First-principles data

- orthorhombic FeCuSi in Cmcm: HISS density of states within about 0.4 eV of the Fermi level 0.192 states/eV per atom, largest spin moment on one atom 2.699 μB
- hexagonal Sr3MnN3 in P63/m, +1% biaxial strain in the (0001) plane: DFT-PBEsol density of states within about 0.4 eV of the Fermi level 0.460 states/eV per atom, largest spin moment on one atom 0.984 μB, energy relative to the unstrained cell 1.020 meV/atom, mean in-plane stress, positive in tension 0.882 GPa
- triclinic Sb6SeS5 in P1: HSE06+D3(BJ) density of states within about 0.4 eV of the Fermi level 0.053 states/eV per atom
- monoclinic CrWN2 in Cm, -2.25% biaxial strain in the (001) plane: DFT-PBEsol density of states within about 0.4 eV of the Fermi level 0.487 states/eV per atom, largest spin moment on one atom 1.885 μB, mean in-plane stress, positive in tension -15.20 GPa
- triclinic W2Rh2CoAl5 in P1, Cm order: r2SCAN+rVV10 density of states within about 0.4 eV of the Fermi level 0.406 states/eV per atom
- trigonal Hf3Zr6Ti3Fe2Se4 in P31m, at 1.5 GPa: DFT-PBEsol density of states within about 0.4 eV of the Fermi level 0.796 states/eV per atom
- orthorhombic Sr3LiPd3 in Cmcm, +3.6% shear strain between [010] and [100]: hybrid DFT (HSE06) density of states within about 0.4 eV of the Fermi level 0.352 states/eV per atom, energy relative to the unstrained cell 2.253 meV/atom, shear stress 0.775 GPa
- monoclinic Cd3Y4Fe2 in P2/m, no spin: HISS density of states within about 0.4 eV of the Fermi level 0.466 states/eV per atom
- cubic SrCr7O12 in Im-3: AM05 density of states within about 0.4 eV of the Fermi level 0.477 states/eV per atom, spin polarisation near the Fermi level 99.80 %, largest spin moment on one atom 2.465 μB
- orthorhombic MnPb4 in Fmmm, +2% biaxial strain in the (001) plane, other dimensions held: DFT-PBEsol (remark: not the ground state; doubtful: the average over energy may be far from the value at the Fermi level itself, and can even change the other way) density of states within about 0.4 eV of the Fermi level 0.676 states/eV per atom
- Ca3NbFe2S9 in P-3m1: mBEEF density of states within about 0.4 eV of the Fermi level 0.373 states/eV per atom, spin polarisation near the Fermi level -33.07 %, largest spin moment on one atom 3.260 μB
- tetragonal InGaAlTe4 in I-4: HSEsol density of states within about 0.4 eV of the Fermi level 0.234 states/eV per atom
- tetragonal AgSbH6 in P4/mmm, P4/mmm order with 33% unlike pairs: hybrid DFT (HSE06) density of states within about 0.4 eV of the Fermi level 0.117 states/eV per atom
- USbBi in P4/nmm, +1.2% biaxial strain in the (001) plane: DFT-PBEsol density of states within about 0.4 eV of the Fermi level 2.295 states/eV per atom, largest spin moment on one atom 2.011 μB, energy relative to the unstrained cell 4.717 meV/atom, mean in-plane stress, positive in tension 2.113 GPa
- monoclinic Cd2SnGeP3As in Pm: DFT (r2SCAN) density of states within about 0.4 eV of the Fermi level 0.157 states/eV per atom, energy relative to the P1 order 84.32 meV/atom
- orthorhombic Sc8AsP5S2 in Immm: r2SCAN+SOC density of states within about 0.4 eV of the Fermi level 0.241 states/eV per atom
- monoclinic NpSi2 in C2/c, +2% biaxial strain in the (010) plane: N12 density of states within about 0.4 eV of the Fermi level 1.669 states/eV per atom, largest spin moment on one atom 3.523 μB
- tetragonal UPd2Ga2 in I4/mmm: hybrid DFT (HSE06) density of states within about 0.4 eV of the Fermi level 0.412 states/eV per atom, largest spin moment on one atom 2.829 μB
- rhombohedral Nb6Cr7 in R-3m: DFT (r2SCAN) density of states within about 0.4 eV of the Fermi level 0.935 states/eV per atom
- TiNbCo2Cu in Ama2: r2SCAN+rVV10 density of states within about 0.4 eV of the Fermi level 0.772 states/eV per atom
- trigonal NbW2MoTe8 in P3m1: LDA+SOC density of states within about 0.4 eV of the Fermi level 0.332 states/eV per atom
- cubic Nb4V4Ru4Al3Ga in P-43m, on the lattice of Nb4Mn4Ru4Al3Ga: MS-PBEl density of states within about 0.4 eV of the Fermi level 0.235 states/eV per atom, spin polarisation near the Fermi level -1.40 %, largest spin moment on one atom 2.262 μB
- rhombohedral La2YNi9 in R-3m, +1.12% shear strain between [0001] and [1-100]: DFT-PBEsol density of states within about 0.4 eV of the Fermi level 0.963 states/eV per atom, energy relative to the unstrained cell 0.275 meV/atom, shear stress 0.541 GPa
- VMnCo4Ga2 in R-3m, +3% biaxial strain in the (0001) plane, other dimensions held: DFT (r2SCAN) (remark: doubtful) density of states within about 0.4 eV of the Fermi level 0.637 states/eV per atom, spin polarisation near the Fermi level 11.10 %, largest spin moment on one atom 3.479 μB, energy relative to the unstrained cell 27.84 meV/atom, mean in-plane stress, positive in tension 11.60 GPa
- monoclinic SnCd5Se3TeS2 in Cm: DFT-PBEsol density of states within about 0.4 eV of the Fermi level 0.109 states/eV per atom
- trigonal Hf2NiCu3AlGa in P3m1, +0.75% biaxial strain in the (0001) plane: vdW-DF-C09 density of states within about 0.4 eV of the Fermi level 0.425 states/eV per atom
- tetragonal Ba4Hf3TiO11 in P4mm: AM05 density of states within about 0.4 eV of the Fermi level 0.276 states/eV per atom
- orthorhombic Zr6MnAu in Pmmm: WC density of states within about 0.4 eV of the Fermi level 1.084 states/eV per atom
- tetragonal Mn4NO in I41md: hybrid DFT (HSE06) (remark: not the ground state) density of states within about 0.4 eV of the Fermi level 0.326 states/eV per atom, spin polarisation near the Fermi level -22.50 %, largest spin moment on one atom 3.416 μB
- rhombohedral SrPd4O8 in R-3m, +3% biaxial strain in the (0001) plane: DFT-PBEsol (remark: doubtful: the average over energy may be far from the value at the Fermi level itself, and can even change the other way) density of states within about 0.4 eV of the Fermi level 0.745 states/eV per atom
- tetragonal Sc3RhCo2 in I4/mmm, I4/mmm order with 56% unlike pairs: DFT (r2SCAN) (remark: doubtful: the cells may be in different spin or electronic states, so their differences needn't come from the stated change) density of states within about 0.4 eV of the Fermi level 0.396 states/eV per atom
- tetragonal LaCoNb2O7Br in P4/mmm, +0.75% biaxial strain in the (001) plane: DFT-PBEsol density of states within about 0.4 eV of the Fermi level 0.361 states/eV per atom, spin polarisation near the Fermi level -68.16 %, largest spin moment on one atom 2.416 μB, energy relative to the unstrained cell 0.967 meV/atom, mean in-plane stress, positive in tension 1.540 GPa